First-principles data

| formula | space group | method | result |
|---|---|---|---|
| Pr3GaSe2 | C2/m | DFT (r2SCAN) | density 6.37 g/cm³; energy above competing phases 37 meV/atom; states at Fermi level 0.28 per eV per atom |
| Cs3SCl | Pnma | DFT (r2SCAN) | density 3.23 g/cm³; energy above competing phases 76 meV/atom; cohesive energy 2.82 eV/atom |
| Ni5GaAl2 | Cmmm | DFT (r2SCAN) | density 7.57 g/cm³; energy above competing phases -5 meV/atom; states at Fermi level 0.49 per eV per atom |
| ScInS₃ | R3m | vdW-DF-cx | density 3.72 g/cm³; energy above competing phases 50 meV/atom |